With PBE, we obtain for LiAg<sub>2</sub>Al (P4/mmm) (+1.5% biaxial strain in the (001) plane, other dimensions held) an electronic density of states near the Fermi level (within about 0.2 eV) of 0.259 states/eV per atom, a Fermi velocity averaged over the Fermi surface of 11.91 10⁵ m/s, an E<sub>strain</sub> of 3.064 meV atom⁻¹ and an avg. in-plane stress (+ = tension) of 2.216 GPa.
Calculations on SrCo2ZrO6 (P4/mmm) (at 12 GPa) with AM05 (remark: doubtful) yield an electronic density of states near the Fermi level (within about 0.2 eV) of 0.456 states/eV per atom.
Calculations on AuGa<sub>3</sub> (Amm2) with PBE yield an electronic density of states near the Fermi level (within about 0.2 eV) of 0.401 states/eV per atom and a Fermi velocity averaged over the Fermi surface of 9.964 10⁵ m/s.
With r2SCAN, we obtain for hcp Ag an electronic density of states near the Fermi level (within about 0.2 eV) of 0.275 states/eV per atom, a Voigt–Reuss–Hill shear modulus of 30.14 GPa, a Young's modulus (Voigt–Reuss–Hill average) of 82.32 GPa, a total energy with respect to the face-centered cubic phase of -1.24 meV atom⁻¹, a Poisson's ratio (Hill) of 0.366 and an isotropic aggregate V<sub>P</sub> of 3.712 km/s. In experiments on Ag (Fm-3m), the shear modulus is 30.3 GPa (293 K, isotropic aggregate), the Poisson's ratio is 0.367 (isotropic) and the longitudinal speed of sound is 3704 m/s, or 3.704 km/s (293 K). In experiments on Ag (fcc, Fm-3m), the Young's modulus is 75.8 GPa.
With r²SCAN+D4, we obtain for AuIn2 (Fm-3m) an electronic density of states near the Fermi level (within about 0.2 eV) of 0.327 states/eV per atom, a Fermi velocity averaged over the Fermi surface of 12.09 10⁵ m/s, a Voigt–Reuss–Hill shear modulus of 23.42 GPa, a Young's modulus (Voigt–Reuss–Hill average) of 63.52 GPa, a c<sub>11</sub> of 98.64 GPa and a c<sub>12</sub> of 61.03 GPa.
Calculations on IrCo<sub>2</sub>Al (Immm) with PBEsol (remark: doubtful: the average over energy may be far from the value at the Fermi level itself, and can even change the other way) yield an electronic density of states near the Fermi level (within about 0.2 eV) of 1.046 states/eV per atom.
With PBE, we obtain for Ti<sub>2</sub>ZrMoSi<sub>4</sub> (Pm) (+2.4% uniaxial strain along [100]) an electronic density of states near the Fermi level (within about 0.2 eV) of 0.553 states/eV per atom, an E<sub>strain</sub> of 6.571 meV atom⁻¹ and a σ (uniaxial, tension positive) of 5.694 GPa.
With r2SCAN, we obtain for rock-salt TiN (-4.5% biaxial strain in the (001) plane) an electronic density of states near the Fermi level (within about 0.2 eV) of 0.373 states/eV per atom, a Fermi velocity averaged over the Fermi surface of 7.718 10⁵ m/s, an E<sub>strain</sub> of 101.9 meV atom⁻¹ and an avg. in-plane stress (+ = tension) of -41.70 GPa.
Calculations on NiAs-type AuSn (+2% uniaxial strain along [1-100], other dimensions held) with MS2 yield an electronic density of states near the Fermi level (within about 0.2 eV) of 0.332 states/eV per atom and a Fermi velocity averaged over the Fermi surface of 11.28 10⁵ m/s.
Calculations on ordered Ta<sub>0.5</sub>Nb<sub>0.5</sub>Al<sub>3</sub> (C2/m) (at 4 GPa) with rSCAN yield an electronic density of states near the Fermi level (within about 0.2 eV) of 0.113 states/eV per atom.
With RPBE, we obtain for HfCoNiSi<sub>2</sub> (I-4m2) an electronic density of states near the Fermi level (within about 0.2 eV) of 0.580 states/eV per atom, a spin polarisation in the vicinity of the Fermi level of 5.94 % and a largest atomic spin magnetic moment of 0.492 Bohr magnetons.
Calculations on Y<sub>2</sub>CuO<sub>4</sub> (I4/mmm) (at 6 GPa) with PBEsol (remark: doubtful) yield an electronic density of states near the Fermi level (within about 0.2 eV) of 0.095 states/eV per atom.
Calculations on ZrTa<sub>2</sub>Si<sub>6</sub> (C222) (-0.8% biaxial strain in the (010) plane) with PBE yield an electronic density of states near the Fermi level (within about 0.2 eV) of 0.223 states/eV per atom, an E<sub>strain</sub> of 2.693 meV atom⁻¹ and an avg. in-plane stress (+ = tension) of -3.551 GPa.
With SCAN, we obtain for RuCuAl<sub>2</sub> (Cmme) an electronic density of states near the Fermi level (within about 0.2 eV) of 0.469 states/eV per atom.
Calculations on LiMnOS (P3m1) with r2SCAN (remark: doubtful: the result may owe much to the strain of another method's geometry) yield an electronic density of states near the Fermi level (within about 0.2 eV) of 0.381 states/eV per atom, a Fermi velocity averaged over the Fermi surface of 3.714 10⁵ m/s, a spin polarisation in the vicinity of the Fermi level of 4.59 % and a largest atomic spin magnetic moment of 2.967 Bohr magnetons.
Calculations on Ti<sub>3</sub>VB<sub>4</sub> (Pm) (+3% biaxial strain in the (001) plane) with PBE yield an electronic density of states near the Fermi level (within about 0.2 eV) of 0.548 states/eV per atom, an E<sub>strain</sub> of 27.05 meV atom⁻¹ and an avg. in-plane stress (+ = tension) of 13.38 GPa.
With PBEsol, we obtain for Nb<sub>2</sub>C (P-3m1) an electronic density of states near the Fermi level (within about 0.2 eV) of 0.477 states/eV per atom and a Fermi velocity averaged over the Fermi surface of 3.005 10⁵ m/s.
Calculations on L12 HfIr<sub>3</sub> with SCAN yield an electronic density of states near the Fermi level (within about 0.2 eV) of 0.590 states/eV per atom and a Fermi velocity averaged over the Fermi surface of 5.125 10⁵ m/s.
Calculations on ordered Zr<sub>0.5</sub>Hf<sub>0.5</sub>TaSi (Amm2) (at 6 GPa) with r2SCAN yield an electronic density of states near the Fermi level (within about 0.2 eV) of 0.686 states/eV per atom.
Calculations on CaHgGeSb<sub>2</sub> (P-6m2) (-0.8% biaxial strain in the (0001) plane) with r2SCAN yield an electronic density of states near the Fermi level (within about 0.2 eV) of 0.570 states/eV per atom, an E<sub>strain</sub> of 0.748 meV atom⁻¹ and an avg. in-plane stress (+ = tension) of -0.472 GPa.
With r²SCAN+D3(BJ), we obtain for In3Ga2N2As3 (R3m) an electronic density of states near the Fermi level (within about 0.2 eV) of 0.140 states/eV per atom.
With PBE+D3(BJ), we obtain for FeS (P4/nmm) an electronic density of states near the Fermi level (within about 0.2 eV) of 0.538 states/eV per atom and a Fermi velocity averaged over the Fermi surface of 3.061 10⁵ m/s.
With PBEsol, we obtain for Ag<sub>3</sub>Cu<sub>3</sub>Bi<sub>2</sub> (Pmm2) an electronic density of states near the Fermi level (within about 0.2 eV) of 0.406 states/eV per atom.
Calculations on TiReSe4 (P-6m2) (at 2 GPa) with MS2 yield an electronic density of states near the Fermi level (within about 0.2 eV) of 0.664 states/eV per atom, a spin polarisation in the vicinity of the Fermi level of 10.69 % and a largest atomic spin magnetic moment of 0.316 Bohr magnetons.